Compound; Case; Theory; Shortest bond from adsorbate W to surface H [Å]; Largest change in W-Cl bond length on adsorption [Å]
WCl5 adsorbate on Si(111) with a complete Si–H termination layer; undissociated, 0.87 molecules/nm²; r2SCAN+rVV10; 2.15; 0.038